r²SCAN predicts that a Zn atom (bonded to 4 O; to 5 O without the defect; 2.43 Å from the defect) at an O vacancy (charge 0; the missing O was bonded to 1 In, 1 Ga and 2 Zn; nearest metals Ga at 1.5 Å, In at 1.9 Å, Zn at 2.4 Å, Zn at 2.5 Å and Zn at 3.6 Å) in InGaZnO4 (amorphous, low density, 5.24 g/cm³) (remark: such values missed their lab check; a learned potential made the glass) has a zinc-67 quadrupolar coupling C_Q of -20.1 MHz and a quadrupolar asymmetry of 0.42.